SnGe2Te3 [Cm], (010) surface, 4.3 Å film by HSE06@PBE => ionization potential 4.86 eV
HfGeO4 [I41/a], (001) surface, 7.9 Å film by HSE06@PBE => ionization potential 8.85 eV
Hf₂Pt₂Se₃S₅, freestanding sheet by r²SCAN+rVV10 => ionization potential 5.98 eV
rutile germanium dioxide [P4₂/mnm, No. 136], (101) face, 9.7 Å film by r2SCAN meta-GGA => ionization potential 7.76 eV